Computed values

Q: What does r²SCAN+rVV10 give for the reaction Si-N + H2O → Si-OH + H-N of one molecule with one Si-N bond in amorphous SiOCN with 11 at.% H (Si40O40N18C10H14 model) (at one 1.73 Å bond picked for a low transition state, with the attacked Si bonded to 2 O, 1 N and 1 C, and the leaving N to 3 Si at angles of 107° and 135° to the bond) (remark: barely checked against measurements; the glass is a bond-switching model; probably about 0.2 eV too low, to judge by coupled cluster on molecules; the attacked bond doesn't fully break)?
A: The ΔE‡ (relative to the separated gas molecule and glass) is 0.41 eV and the Ea (from the molecule's lowest state next to the bond) is 0.94 eV.

Q: What does optB88-vdW//r²SCAN+rVV10 give for the reaction Hf(NMe2)4 → C8H23HfN4* + H* (by C-H scission; Hf(NMe2)4 = tetrakis(dimethylamido)hafnium) at a full inhibitor layer of bis(dimethylamino)dimethylsilane (bound by SiMe2(NMe2)2 → SiC6H17N2* + ½ H2; 0.7 per nm²) on bare Co(0001) slab (1.47 nm² cell) (remark: not checked against measurements)?
A: The transition-state energy relative to the separated reactants is -0.42 eV, the activation barrier from the adsorbed state is 1.50 eV and the energy change of reaction from isolated reactants to adsorbed products is -1.75 eV.

Q: What does rev-vdW-DF2//r²SCAN+rVV10 give for the reaction HfCp(NMe2)3 → C11H22HfN3* + H* (by C-H scission; HfCp(NMe2)3 = (cyclopentadienyl)tris(dimethylamido)hafnium) at a full inhibitor layer of trimethoxy(propyl)silane (bound by Si(nPr)(OMe)3 → SiC6H15O3* + ½ H2; 1.9 per nm²), less one molecule per cell, on bare Ru(0001) slab (1.57 nm² cell) (remark: not checked against measurements)?
A: The transition-state energy relative to the separated reactants is -1.02 eV, the activation barrier from the adsorbed state is 0.69 eV, the increase in TS energy caused by the inhibitor, relative to the uninhibited surface, each at its best site is 1.31 eV and the energy change of reaction from isolated reactants to adsorbed products is -1.77 eV.

Task: estimate the rev-vdW-DF2//r²SCAN+rVV10 result for the reaction [C2H3O2]* + Ru(dmpd)2 → dmpd* + [C2H3O2]Ru(dmpd) (Ru(dmpd)2 = bis(2,4-dimethylpentadienyl)ruthenium) at a full inhibitor layer of acetic acid (bound by AcOH + NH2* → C2H3O2* + NH3; 4.3 per nm²), less one molecule per cell, on a-Si3N4 slab terminated by NH2 (4.3 nm⁻²) and NH (4.3 nm⁻²) (1.16 nm² cell) (remark: not checked against measurements; from a constrained structure, not a true saddle; its edge-sharing tetrahedra may be unusually reactive; one patch of a glass that a learned potential made; the slab has a lower form).
Answer: transition-state energy relative to the separated reactants 3.79 eV and activation barrier from the adsorbed state 4.50 eV

Q: What does optB88-vdW//r²SCAN+rVV10 give for the reaction [C5H14NSi]* + HfCp2Me2 → Me* + [C5H14NSi]Hf(C5H5)2Me* (HfCp2Me2 = bis(cyclopentadienyl)dimethylhafnium) at a full inhibitor layer of (dimethylamino)trimethylsilane (bound by SiMe3(NMe2) → SiC5H14N* + ½ H2; 2.0 per nm²) on bare W(110) slab (1.48 nm² cell) (remark: not checked against measurements; from a constrained structure, not a true saddle)?
A: The transition-state energy relative to the separated reactants is 1.34 eV and the activation barrier from the adsorbed state is 2.15 eV.

Task: estimate the HSE06-D3(BJ)//r²SCAN+rVV10 result for the reaction [C5H9O2]* + Ru(tmm)(CO)3 → [C5H9O2]Ru(tmm)(CO)2* + CO (Ru(tmm)(CO)3 = tricarbonyl(trimethylenemethane)ruthenium) at a full inhibitor layer of pivalic acid (bound by tBuCOOH + OH* → C5H9O2* + H2O; 2.8 per nm²), less one molecule per cell, on amorphous SiO2 film surface with an areal OH density of 4.1/nm² (1.45 nm² cell) (remark: not checked against measurements; an unconfirmed saddle; one patch of a glass that a learned potential made; the slab has a lower form).
Answer: transition-state energy relative to the separated reactants 1.08 eV and activation barrier from the adsorbed state 1.83 eV

Q: What does r²SCAN+rVV10 give for the reaction O-H* + AlMe2(OiPr) → O-AlMe2* + iPrOH (AlMe2(OiPr) = isopropoxodimethylaluminium) on Cu2O(100) with 5.6 bridging OH per nm² (a model of copper's native oxide) (1.43 nm² cell) (remark: this method missed its lab check on barriers)?
A: The transition-state energy relative to the separated reactants is -1.30 eV.

Task: estimate the r²SCAN+rVV10 result for the reaction O-H* + HfCl4 → O-HfCl3* + HCl on TiN(111), with a full layer of O in the places of the next N, and H on one O in three (0.93 nm² cell) (remark: this method missed its lab check on barriers; a higher saddle may lie on the way; other bonds change too).
Answer: transition-state energy relative to the separated reactants -1.09 eV

Task: estimate the r²SCAN on r²SCAN+rVV10 geometries result for the reaction Si-O + H2O → Si-OH + H-O of one molecule with one Si-O bond in Na2Si2O5 with an amorphous structure (mean over 3 typical bonds) (remark: barely checked against measurements; a learned potential made the glass; probably about 0.2 eV too low, to judge by coupled cluster on molecules; the search is unsure in glasses with a metal; at some sites the attacked bond doesn't fully break; at some sites it includes a lasting rearrangement of the glass; at some sites a higher saddle may lie on the way).
Answer: ΔE‡ (relative to the separated gas molecule and glass) 1.27 eV

Task: estimate the PBE0-D3(BJ) on r²SCAN+rVV10 geometries result for the reaction Ti-O + NH3 → Ti-NH2 + H-O of one molecule with one Ti-O bond in TiO2 with an amorphous structure (at one 1.92 Å bond picked for a low transition state, with the attacked Ti bonded to 5 O, and the leaving O to 3 Ti at angles of 105° and 114° to the bond) (remark: barely checked against measurements; a learned potential made the glass; other bonds change too; probably about 0.2 eV too low, to judge by coupled cluster on molecules; the search is unsure in glasses with a metal; the attacked bond doesn't fully break).
Answer: ΔE‡ (relative to the separated gas molecule and glass) 0.54 eV

Task: estimate the ωB97M-V//r²SCAN+rVV10 result for the reaction GeH4 → GeH3* + H* on amorphous Al2O3 with 7.2 OH per nm² (1.11 nm² cell) (remark: r2SCAN+rVV10 missed its lab check on barriers; one patch of a glass that a learned potential made; the slab has a lower form).
Answer: transition-state energy relative to the separated reactants 1.06 eV

Task: estimate the optB88-vdW//r²SCAN+rVV10 result for the reaction Mo(NMe2)4 → Mo(NMe2)3* + NMe2* (Mo(NMe2)4 = tetrakis(dimethylamido)molybdenum) at a full inhibitor layer of acetic acid (bound by AcOH → C2H3O* + O* + ½ H2; 3.9 per nm²), less one molecule per cell, on bare Mo(110) slab (1.54 nm² cell) (remark: not checked against measurements).
Answer: transition-state energy relative to the separated reactants -1.35 eV, increase in TS energy caused by the inhibitor, relative to the uninhibited surface, each at its best site 2.49 eV and energy change of reaction from isolated reactants to adsorbed products -1.95 eV